First-principles data

Q: What does r2SCAN meta-GGA give for Rh3La4Si (Pmm2, no. 25)?
A: The small-sphere absorption in water over the 400–700 nm range is 14 μm²/μm³ and the small-sphere absorption in water over the 700–1350 nm range is 4.5 μm²/μm³.

Q: What does r2SCAN meta-GGA give for In7Ni4La3 (C2/m, no. 12)?
A: The small-sphere absorption in water over the 400–700 nm range is 18 μm²/μm³ and the small-sphere absorption in water over the 700–1350 nm range is 4.7 μm²/μm³.

Q: What does r2SCAN meta-GGA give for AlInAu3Ca (C2/c, no. 15)?
A: The small-sphere absorption in water over the 400–700 nm range is 15 μm²/μm³ and the small-sphere absorption in water over the 700–1350 nm range is 3.3 μm²/μm³.

Q: What does r2SCAN meta-GGA give for La2NiAl6Si4 (R-3m)?
A: The small-sphere absorption in water over the 400–700 nm range is 11 μm²/μm³ and the small-sphere absorption in water over the 700–1350 nm range is 5.3 μm²/μm³.